HSE06 on r²SCAN geometries run on amorphous oxide with a metal composition of In:Ga:Zn = 2:1:1, O atom (bonded to 1 In and 2 Ga at 1.85 to 2.24 Å), defect-free, melt-quenched sample 6 (remark: such values missed their lab check; a learned potential made the glass) finished: nuclear quadrupole coupling constant C_Q of ¹⁷O = 5.67 MHz